SnCs$_2$BrI$_3$(100) surface (space group Immm), 11.5 Å slab
functional: PET-OMat-S (machine-learned potential)
E$_{surf}$: 0.07 J m⁻²

Cs2CaI4 (space group I4/mmm), (100) surface, 15.1 Å film
functional: SevenNet-0 (machine-learned potential)
E$_{surf}$: 0.06 J m⁻²

orthorhombic platinum silicide(110) surface (space group Pnma), 7.6 Å slab
functional: WC
remark: doubtful: it includes the strain energy of another functional's geometry
E$_{surf}$: 1.81 J m⁻²

SrHN(010) surface (space group Pnma), 3.9 Å slab
functional: DFT (LDA)
remark: doubtful: it includes the strain energy of another functional's geometry
E$_{surf}$: 0.77 J m⁻²

KLuO2 (space group R-3m), (11-20) surface, 6.7 Å film
functional: GAM
remark: doubtful: it includes the strain energy of another functional's geometry
E$_{surf}$: 1.06 J m⁻²

Sn$_3$AgNi$_3$(010) surface (space group Cm), 6.1 Å slab
functional: PET-OMat-S (machine-learned potential)
E$_{surf}$: 0.92 J m⁻²

YPo(10-10) surface (space group Fm-3m), 5.1 Å slab
functional: DFT-r2SCAN
E$_{surf}$: 0.31 J m⁻²

Al$_2$NiSr(001) surface (space group Cmcm), 10.7 Å slab
functional: HISS
remark: doubtful: it includes the strain energy of another functional's geometry
E$_{surf}$: 1.28 J m⁻²

Mo3MnGa2C2 (space group P3m1), (11-20) surface, 4.5 Å film
functional: DFT-r2SCAN
E$_{surf}$: 2.17 J m⁻²

Ti4CO (space group I41md), (110) surface, 4.9 Å film
functional: DFT-HSE06
remark: doubtful: it includes the strain energy of another functional's geometry
E$_{surf}$: 2.75 J m⁻²

CaBa$_2$SeO$_6$(110) surface (space group Fm-3m), 5.8 Å slab
functional: DFT-PBEsol
E$_{surf}$: 1.16 J m⁻²

Cu2CdSiS3Se (space group Cm), (010) surface, 7.7 Å film
functional: DFT-HSE06
E$_{surf}$: 0.47 J m⁻²

CN(010) surface (space group Pnnm), 15.8 Å slab
functional: DFT-PBEsol
E$_{surf}$: 2.11 J m⁻²

Mn2FeAl3 (space group P4/mmm), (101) surface, 5.4 Å film
functional: DFT-PBEsol
E$_{surf}$: 2.33 J m⁻²

Zn$_2$PbCs$_2$S$_4$(010) surface (space group C2/m), 6.1 Å slab
functional: DFT-HSE06
E$_{surf}$: 0.37 J m⁻²

AuSrP(11-20) surface (space group P6$_3$/mmc), 8.6 Å slab
functional: DFT (LDA)
remark: doubtful: it includes the strain energy of another functional's geometry
E$_{surf}$: 0.99 J m⁻²

TaNbWSi6 (space group Fmm2), (010) surface, 8.0 Å film
functional: DFT-PBEsol
E$_{surf}$: 2.31 J m⁻²

Ti2TaZn6 (space group P6/mmm), (10-10) surface, 18.9 Å film
functional: DFT-PBEsol
E$_{surf}$: 1.80 J m⁻²

CsHSe(100) surface (space group P2$_1$/m), 9.5 Å slab
functional: r²SCAN+SOC
remark: doubtful: it includes the strain energy of another functional's geometry
E$_{surf}$: 0.16 J m⁻²

ZnCd$_3$S$_3$Se(010) surface (space group Cm), 4.1 Å slab
functional: DFT-r2SCAN
E$_{surf}$: 0.34 J m⁻²

nickel metavanadate (NiV$_2$O$_6$) (space group Amm2), (010) facet, 5.3 Å slab
functional: PBEsol+U
remark: doubtful: it includes the strain energy of another functional's geometry
E$_{surf}$: 0.51 J m⁻²

Ir$_2$O$_2$F$_3$(001) surface (space group C2/c), 13.6 Å slab
functional: SevenNet-0 (machine-learned potential)
E$_{surf}$: 0.89 J m⁻²

Pt$_3$La$_3$P$_2$(110) surface (space group Cmcm), 7.8 Å slab
functional: DFT-HSE06
remark: doubtful: it includes the strain energy of another functional's geometry
E$_{surf}$: 1.29 J m⁻²

ZnV$_4$C$_2$S(11-20) surface (space group P-6m2), 7.5 Å slab
functional: DFT-r2SCAN
E$_{surf}$: 2.34 J m⁻²

Ag$_3$CsSe$_2$(100) surface (space group C2/m), 15.2 Å slab
functional: DFT-HSE06
E$_{surf}$: 0.38 J m⁻²

Ba3Sr3Ca (space group P63/m), (0001) surface, 3.4 Å film
functional: DFT-r2SCAN
E$_{surf}$: 0.38 J m⁻²

NbTaTi$_2$C$_4$(110) surface (space group P4mm), 11.0 Å slab
functional: DFT-HSE06
remark: doubtful: it includes the strain energy of another functional's geometry
E$_{surf}$: 1.73 J m⁻²

Ni$_4$Co$_3$Fe$_2$(100) surface (space group C2/m), 10.0 Å slab
functional: HISS
remark: doubtful: it includes the strain energy of another functional's geometry
E$_{surf}$: 1.40 J m⁻²

Ni$_2$BaSi(11-20) surface (space group R-3m), 12.0 Å slab
functional: DFT-r2SCAN
E$_{surf}$: 1.03 J m⁻²

Mo$_2$VNbB$_4$(010) surface (space group Amm2), 4.7 Å slab
functional: MACE-MPA-0 (machine-learned potential)
E$_{surf}$: 3.36 J m⁻²

NiSbO$_2$(001) surface (space group C222$_1$), 9.8 Å slab
functional: DFT-HSE06
remark: doubtful: it includes the strain energy of another functional's geometry
E$_{surf}$: 0.69 J m⁻²

AlRuLa$_2$O$_6$(11-20) surface (space group R-3), 8.3 Å slab
functional: DFT-PBEsol
E$_{surf}$: 1.37 J m⁻²